According to rev-vdW-DF2, Al(CH3)Cl on Al-terminated NiAl(100) (remark: this method missed its lab check) has a formation energy relative to Al(s), CH4(g), HCl(g) and H2(g) of -2.04 eV.